Simulation summary

Within DFT-r2SCAN, orthorhombic Sc3Co2Si3 in #63 is found to have an E_form of -0.80 eV/atom. hexagonal Th2Sn in #194 was studied in DFT-r2SCAN, where its E_form equals -0.45 eV/atom. Within r2SCAN+U, Cs2MnO3 in Cmcm is found to have an E_form of -1.77 eV/atom. Within DFT-r2SCAN, orthorhombic Cu3Pd4O8 in #71 is found to have an E_form of -0.60 eV/atom.